We ran optB88-vdW//r2SCAN+rVV10 on the reaction O-H* + RuCp2 → O-Ru(C5H5)* + CpH (RuCp2 = bis(cyclopentadienyl)ruthenium) at a full inhibitor layer of acetic acid (bound by AcOH + OH* → C2H3O2* + H2O; 3.4 per nm²), less one molecule per cell, on amorphous SiO2 surface with an OH density of 4.1 nm⁻² (1.45 nm² of surface per supercell) (remark: not checked against measurements; one patch of a glass that a learned potential made; the slab has a lower form) and found that its ΔE‡ relative to the separated reactants is 1.28 eV, its activation energy from the adsorbed state is 2.11 eV, its change in transition-state energy on inhibition, inhibited minus uninhibited, most favourable site on each surface is 1.03 eV, its ΔE_rxn (separated reactants → adsorbed products) is 0.30 eV and its reaction energy including product desorption, relative to the separated reactants is 1.57 eV. We ran PBEsol on YIrSn in Pnma (r2SCAN structure, axes b < a < c) and found that its ballistic-limit conductance per cross-sectional area, current crossing the (111) plane is 0.462 ×10¹⁵ S/m². We ran r2SCAN on HSE06 geometries on a vacant O site complexed with a Li atom occupying a Zn lattice site in monoclinic IGZO in P2/m, monoclinic (host with Ga and Zn in rows, net charge 0, electron spin 1/2, O position whose 3 In and 1 Zn neighbours average 2.12 Å away, roughly Cs-symmetric) (remark: this charge is never the stable one) and found that its total spin population on the Ga atoms is 0.02 electrons, its total spin population on the In atoms is 0.45 electrons, its total spin population on the Li atoms is 0.04 electrons, its total spin population on the O atoms is 0.48 electrons and its total spin population on the Zn atoms is 0.02 electrons. When the 12 Zn atoms in amorphous In-Ga-Zn-O (In:Ga:Zn = 2:3:1) (defect-free, melt-quenched sample 1) is calculated with r2SCAN with semicore states (remark: such values missed their lab check; a learned potential made the glass), the mean absolute ⁶⁷Zn quadrupolar coupling constant C_Q over all sites is 22.4 MHz, the magnitude of the ⁶⁷Zn quadrupole coupling constant C_Q averaged over the 5 atoms with 4 O nearest neighbors is 26.4 MHz and the magnitude of the ⁶⁷Zn quadrupole coupling constant C_Q averaged over the 6 atoms with 5 O nearest neighbors is 19.1 MHz. When the reaction RuCpEt(CO)2 → C9H9O2Ru* + H* (by C-H scission; RuCpEt(CO)2 = dicarbonyl(cyclopentadienyl)(ethyl)ruthenium) at a full inhibitor layer of aniline (bound by aniline → C6H6N* + ½ H2; 1.9 per nm²) on bare Ru(0001) (1.57 nm² cell) is calculated with r2SCAN+rVV10 (remark: an unconfirmed saddle), the d_TS(C–H), reacting atoms is 1.48 Å, the d_TS(H–Ru), reacting atoms is 1.87 Å and the d_TS(C–Ru), reacting atoms is 2.14 Å. When gaseous SiF2ClBr⁻ (doublet, anion of: bromochlorodifluorosilane) is calculated with ωB97X-D3(BJ), the Hirshfeld spin density on Cl is 0.18 and the Hirshfeld spin density on Br is 0.24. When a free-standing (110) slab, 3.04 nm thick, of cubic nickel monoaluminide in Pm-3m, cubic (15 atomic planes, ordered array of 8.6 N adatoms per nm² on the upper surface) is calculated with r2SCAN (remark: not checked against measurements; the adsorbed layer is unstable against desorbing as molecules), the adsorption energy per N atom relative to ½ N2 (negative = bound, no ZPE) is 0.35 eV. We ran harmonic transition-state theory on optB88-vdW//rev-vdW-DF2 on the reaction SiN(CH3)2* + H* → HN(CH3)2* + Si* on Si-terminated MnP-type RhSi(011) (axes b < a < c) (remark: the same calculation in rev-vdW-DF2 missed its lab check on barriers; only an estimate, as no saddle converged) and found that its log10(k_f/s⁻¹) at 200 °C, per site at unit coverages is 4.5, its log10(k_f/s⁻¹) at 300 °C, per site at unit coverages is 6.0, its log10(k_f/s⁻¹) at 400 °C, per site at unit coverages is 7.1 and its lg(k_rev/s⁻¹) at 300 °C, site-normalised, unit coverages is 4.7. When a Ta atom (bonded to 5 N, and to O of the surface) of intact adsorbed Ta(NMe2)5 on OH/H-terminated Si(100)-(2×1) (one of each per dimer, all OH on the same side of the dimer row) (adsorbed at an areal density of 0.85/nm²) is calculated with PBEsol ΔSCF on r2SCAN+rVV10 geometries (remark: its lab check passed, but had no case like this; its calibration, in a metal, may not carry over; less sure for a transition metal in a compound), the Ta 4f7/2 XPS binding energy referred to the vacuum level of the surface before adsorption and calibrated to a single measured peak is 28.44 eV. We ran r2SCAN+rVV10//rev-vdW-DF2 on the O-transfer step from adsorbed WOI2 to the W(110) surface, WOI2* → WI2* + O* (remark: the same calculation in rev-vdW-DF2 missed its lab check; further bonds break past the saddle) and found that its E_TS − E_IS, with the adsorbed reactant as initial state is 0.66 eV. When the transition state in the aqueous oxidation of the Ge-H bond of Ge(SiH3)3-H (a cluster model of SiGe) by H2O2 (3 further explicit waters, etchant at 1 mol/L, one-step oxidation; at this point: Ge-O forms, H-O forms, Ge-H breaks, O-O breaks and 4 H transfers) is calculated with B3LYP-D4/C-PCM, the Ge–H(leaving group) distance is 1.676 Å, the imaginary frequency magnitude is 846 cm⁻¹, the Ge···O distance for the bond being formed is 2.949 Å and the forming bond–leaving group bond angle is 8 °. When the Si-N bond-breaking reaction in wet etching of silicon nitride by aqueous H3PO4 plus H3O⁺ (cluster model Si(NH2)2F-NHSiH3) (3 additional explicit water molecules, 1 M preassociated etchant, alternative associative pathway, not the lowest path found) is calculated with PBE0-D3(BJ)/SMD//B3LYP-D4 (remark: this method missed its lab check; ωB97M-V's Si-N barriers are far below those from measured etch rates), the Gibbs energy of activation at 25 °C taken as the largest increase from the reactants or any preceding minimum is 49.9 kJ mol⁻¹. We ran one-shot HSE06 on r2SCAN+rVV10 orbitals and geometries on a freestanding (010)-oriented ZrO2 thin film 8 cation layers thick, cut from the ferroelectric orthorhombic Pca2_1 phase (polar axis along c, in-plane lattice parameters relaxed, areas refer to the as-cut cell, clean surfaces) (remark: not checked against measurements; the k-mesh can miss a band edge) and found that its average ionization potential of the two surfaces is 8.17 eV, its mean electron affinity of the two faces is 2.91 eV and its calculated E_gap (counting any surface states) is 5.25 eV. We ran PBE0-D3(BJ) on the gas-phase reaction SiMe3(NEt2) → SiMe2(NEt2) + Me and found that its bond dissociation energy at 298 K (as an enthalpy) is 364.2 kJ mol⁻¹ and its molar reaction entropy Δ_rS_m at 298 K and 1 bar is 165 J/(mol K). When a Ga atom (bonded to 3 C, and to N of the surface) of intact adsorbed GaMe3 on amorphous Si3N4 with 4.3 NH2 and 4.3 NH per nm² (coverage 0.86 per nm²) is calculated with HSE06 ΔSCF on r2SCAN+rVV10 geometries (remark: not checked against measurements; one small patch, and a learned potential made the glass; the surface is metastable, as it has a lower form), the Ga 2p3/2 core-level shift (CLS) from gallium coordinated to 3 C in an isolated GaMe3 molecule is -2.93 eV. We ran ωB97M-V//ωB97X-D3(BJ) on the gas-phase dissociative electron attachment e⁻ + APTES → CH3CH2OSi(O)(OCH2CH3)CH2CH2CH2NH2 + C2H5⁻ (parent molecule: (3-aminopropyl)triethoxysilane) (remark: not checked against measurements) and found that its 0 K thermochemical limit for the reaction is 4.10 eV. We ran ωB97M-V/SMD//B3LYP-D4 with no outer waters on aqueous [CrCl5(H2O)]²⁻ (octahedral, quartet) and found that its Cr–Cl Wiberg bond index (min) is 0.46, its largest Cr–Cl Wiberg bond order is 0.56 and its WBI(Cr–OH₂) is 0.24. We ran r2SCAN ΔSCF on a vanadium atom occupying a Ti lattice site in anatase titanium dioxide (charge +1, atom: O with 1 V at 1.79 Å and 2 Ti at 2.04 to 2.09 Å, 1.8 Å from the defect) (remark: such values missed their lab check) and found that its O 1s XPS chemical shift relative to the defect-free host is 0.24 eV, its initial-state term of ΔE_B(O 1s) (defective minus perfect crystal) is 0.53 eV and its core-hole screening component of the oxygen 1s XPS chemical shift vs. the defect-free crystal is -0.29 eV. When O bound to the C vacancy in cubic tantalum carbide in Fm-3m, cubic (O adjacent to 6 Ta) is calculated with r2SCAN (remark: not checked against measurements), the interstitial O–vacancy binding energy without zero-point correction (positive = attractive) is 5.00 eV and the interstitial O–vacancy binding energy including zero-point energy (positive = attractive) is 5.06 eV. We ran PBE0-D3(BJ) on gaseous GaCl(OH)2 and found that its central-atom-to-ligand Ga-Cl distance is 2.128 Å, its central-atom-to-ligand Ga-O distance is 1.755 Å, its central Ga atomic charge from intrinsic atomic orbitals is 1.16 e and its central-atom Ga charge from Bader charge analysis is 1.80 e. When the aqueous cleavage of the Ge-Si bond of GeH2(SiH3)-SiH3 (a cluster model of SiGe) by F⁻ (3 further explicit waters, etchant at 1 mol/L, direct path with no adduct) is calculated with ωB97M-V/SMD//B3LYP-D4 (remark: this method missed its lab check; ωB97M-V's barriers for Ge and SiGe are far above those from measured etch rates), the Gibbs energy of activation at 25 °C taken as the largest increase from the reactants or any preceding minimum is 168.5 kJ mol⁻¹, the decadic logarithm of the Eyring–Polanyi rate per bond in s⁻¹ at 25 °C with etchant at 1 mol dm⁻³ is -16.7 and the Eyring log(k_2/M⁻¹ s⁻¹) per bond at 25 °C and infinite dilution is -16.7. When orthorhombic Lu3Ni2Ge3 in Cmcm, orthorhombic (structure optimized with r2SCAN, axes chosen so that c > b > a) is calculated with LAK, the average Fermi velocity is 4.66 ×10⁵ m/s. When the reaction H2O → OH* + H* (dissociative adsorption) on adsorbate-free Rh(111) (slab model with a 0.99 nm² lateral cell) is calculated with RPBE//r2SCAN+rVV10 (remark: not checked against measurements; its electronic state is in doubt; r2SCAN+rVV10's magnetism here may be an artefact), the E_ads before reaction (negative = bound) is -0.06 eV, the ΔE_rxn from the separated reactants to the product is 0.15 eV and the reaction energy at the most stable site found, from separated reactants to product is 0.20 eV. When the gas-phase dissociative electron attachment e⁻ + AlMe3(NCMe) → AlMe3⁻ + MeCN (NCMe: acetonitrile) is calculated with r2SCAN-D4//ωB97X-D3(BJ) (remark: not checked against measurements), the 0 K thermochemical limit for the reaction is 0.72 eV. When the gas-phase reaction Mo(OiPr)6 + NH3 → Mo(NH2)(OiPr)5 + iPrOH is calculated with ωB97M-V//PBE0-D3(BJ) (remark: not checked against measurements), the enthalpy of reaction at 298 K is 57.6 kJ mol⁻¹, the free energy change ΔG for the reaction at 298 K, 1 bar is 47 kJ mol⁻¹, the free energy change ΔG for the reaction at 500 K, 1 bar is 38 kJ mol⁻¹ and the free energy change ΔG for the reaction at 700 K, 1 bar is 28 kJ mol⁻¹. We ran RPBE on Al_Nb-V_Nb pair in tetragonal niobium trialuminide in I4/mmm, tetragonal (D0_22 structure) (remark: the same calculation in r2SCAN missed its lab check on diffusion in compounds) and found that its in-plane migration energy E_m (⊥ c) is 4.39 eV, its Q⊥c (formation plus migration), stoichiometric crystal at 300 °C is 8.48 eV, its in-plane (basal) migration barrier E_m (reference: lowest metastable intermediate on the path) is 4.23 eV, its c-axis migration barrier is 5.30 eV, its Q∥c (formation plus migration), stoichiometric crystal at 300 °C is 9.38 eV and its c-direction migration barrier E_m (reference: lowest metastable intermediate on the path) is 5.03 eV. We ran HSE06 on r2SCAN geometries on an O atom (bonded to 2 Ga; to 3 Ga without the defect; 2.00 Å from the defect) at an O vacancy holding one H (charge -1; as H on metal; the missing O was bonded to 3 Ga; nearest metals Ga at 2.1 Å, Ga at 2.2 Å, Ga at 2.3 Å, Ga at 3.1 Å and Ga at 3.7 Å) in amorphous indium gallium oxide with an atomic In:Ga ratio of 1:5 (remark: such values missed their lab check; a learned potential made the glass; metals trap two of the electrons, and in HSE06 such forms are almost never as stable as charge +1; includes a lasting rearrangement of the glass) and found that its ¹⁷O QCC (C_Q) is -6.29 MHz. We ran LDA on vacancy-compensated Ca-doped Pca2₁ Hf0.5Zr0.5O2, Ca on 3.12% of cation sites and vacancies on 1.56% of O sites ((111) film, -3% biaxial strain, one Zr16Hf15CaO63 SQS) (remark: not checked against measurements) and found that its calculated E_gap (counting any defect levels) is 3.62 eV. We ran HSE06 on r2SCAN+rVV10 geometries on wurtzite AlN with Y on 16.7% of the cation sites ((0001) film at +3% biaxial strain, one quasi-random Al40Y8N48 cell) (remark: this method missed its lab check) and found that its calculated E_gap (counting any defect levels) is 4.27 eV. When V_O in a-In-Ga-O (In:Ga = 1:1) (180-atom model no. 4, E_F = E_CBM, chemical potential from ½O2) is calculated with HSE06 (remark: a learned potential made the glass; not checked against measurements; corrected for the glass's own relaxation), the formation energy E^f[X^q] of the lowest-energy site, q = +2 is 2.08 eV. When Co diffusion along the Σ5 (210)[001] symmetric tilt grain boundary in bcc Nb is calculated with PBEsol (remark: the same calculation in r2SCAN missed its lab check), the segregation energy from the Nb lattice interior, most stable bulk site as reference (negative = stable segregation) is -0.72 eV. When an isolated Mo adatom on Mo(110) with in-surface Zn at a concentration of 1/4 ML is calculated with transition-state theory on RPBE with r2SCAN+rVV10's prefactor (remark: not checked against measurements; the added element's arrangement is assumed), the surface-diffusion hop rate per path, lowest-barrier direction, 25 °C is 3.1e-12 s⁻¹, the surface-diffusion hop rate per path, lowest-barrier direction, 100 °C is 2.1e-07 s⁻¹, the surface-diffusion hop rate per path, lowest-barrier direction, 250 °C is 0.069 s⁻¹ and the surface-diffusion hop rate per path, lowest-barrier direction, 400 °C is 79 s⁻¹.